DFT results

Q: What does SevenNet-l3i5 (machine-learned potential) give for RuRh2Al3 [P-3m1]?
A: The lowest zone-centre optic mode frequency (negative when imaginary) is 156.6 1/cm.